Calculated properties

r2SCAN meta-GGA run on PdCu2 in C2/m, +2.4% uniaxial strain along [100] finished: V/N = 13 A^3/atom
mBEEF run on Pb4SnSTe4 in R-3m finished: V/N = 32 A^3/atom